Computed values

| formula | system | method | remark | result |
|---|---|---|---|---|
| low-density amorphous InGaZnO4 (4.75 g/cm³) | Ga atom (bonded to 4 O at 1.81 to 1.89 Å) (the higher in coupling of 2 such), defect-free quenched configuration #7 | HSE06 on r²SCAN geometries | such values missed their lab check; a learned potential made the glass; the sign means little, as η is near 1 | NQCC C_Q for Ga-71 17.6 MHz |
| a regular Ge-Ge bond near the interface of GeO2 on Ge(001) | 1.1 Å into the Ge from interface 1, total charge 0, reaction: Ge-Ge + H2 → Ge-H + H-Ge | HISS | one path at one site in one model; not checked against measurements | ETS − E(site⁰) − E(H2, gas) 3.16 eV; EFS − E(site⁰) − E(H2, gas) 1.32 eV |
| amorphous SiO2 with 4.1 OH groups/nm² | Si atom (in C3H7ClSi; bonded to C and Cl, and to 2 O of the surface) of the adsorbed product of the step O-H* + O-Si(nPr)Cl2* → (O)2Si(nPr)Cl* + HCl (earlier: Si(nPr)Cl3 binds at O-H and loses Cl as HCl), at a coverage of 0.69/nm² | r²SCAN+rVV10 | one small patch, and a learned potential made the glass; the surface is metastable, as it has a lower form; the product may have lower forms | bond distance R(Si–C) 1.84 angstrom; bond distance R(Si–Cl) 2.05 angstrom; min. Si-O bond length (to surface) 1.63 angstrom; maximum Si–O bond distance to the substrate 1.66 angstrom; vertical distance above the highest heavy atom of the adsorbate-free surface 0.6 angstrom |
| bare Pt(111) | Mo atom (in MoO2; bonded to 2 O, and to 4 Pt of the surface) of the adsorbed product of the step MoO2Cl* → MoO2* + Cl* (earlier: MoO2Cl2 dissociates at its bond to Cl), coverage 0.94 per nm² | r²SCAN ΔSCF on r²SCAN+rVV10 geometries | its lab check passed, but had no case like this; the program warned about the relaxation's electronic state; its calibration, in a metal, may not carry over; the product may have lower forms; less sure for a transition metal in a compound | Mo 3d5/2 BE (vs. EF, one-point calibration to experiment) 229.36 eV |
| the reaction H2O* + O* → 2 OH* on Mo/N-terminated β-Mo2N(001) | - | RPBE//rev-vdW-DF2 | no saddle, as the path falls straight to the products; the top lies below the separated reactants or products | energy of the highest point on the proposed path relative to the reactants adsorbed separately -0.27 eV |
| gaseous InMe2(nBu) | - | PBE0-D3(BJ) | - | total dipole moment 0.28 D; HOMO energy level -6.58 eV; computed ε_LUMO − ε_HOMO 5.76 eV; ZPVE 502.5 kJ mol⁻¹; standard molar entropy at 298 K 475 J/(mol K); harmonic frequency of the mode with the highest IR intensity 3006 cm^-1 |
| LiNbO3-type LiTaO3 | Mo_i center | r²SCAN with HSE06 band edges | a lower state may be missing; an unsure finite-size correction; the guest may have taken a host atom's site; such peaks were too low in GaN | PL peak position for radiative hole capture by the +4 charge state 1.72 eV |
| reaction Ru(tmm)(CO)3* → Ru(CO)3* + tmm* on Ru(0001) precovered with 3.1 tmm per nm² | 1.59 nm² cell, tmm: trimethylenemethane | rev-vdW-DF2 | this method missed its lab check on clean surfaces' barriers; only an estimate, as no saddle converged; it binds differently on the clean surface; the clean surface's value is doubtful | coverage-induced shift of the transition-state energy from its clean-surface value, both relative to the gas phase 4.73 eV |